First-principles data

Q: What does SCAN+rVV10 give for BaSbO3 (C2/m, monoclinic) (remark: doubtful: it includes the strain energy of another functional's geometry)?
A: The formation energy is -2.32 eV per atom.

Q: What does AM05 give for MnFe3 (P63/mmc, hexagonal) (remark: doubtful: it includes the strain energy of another functional's geometry)?
A: The formation energy is -0.07 eV per atom.

Q: What does DFT-PBEsol give for Sc3Ni2Al (P4/mmm, tetragonal)?
A: The formation energy is -0.49 eV per atom.

Q: What does DFT-PBEsol give for AuLi2 (I41/amd)?
A: The formation energy is -0.41 eV per atom.